DFT results

1. C49 TiSi<sub>2</sub>, (001) facet, 5.3 Å film: DFT-PBE workfunction 4.27 eV [measured: TiSi2 (Fddd): work function 4 eV (approximate mid-value of reported values)]